{"formula": "Cs₂GeSTe₂", "sg": "#12", "xc": "r2SCAN+rVV10", "V/N [Å³ per atom]": 41}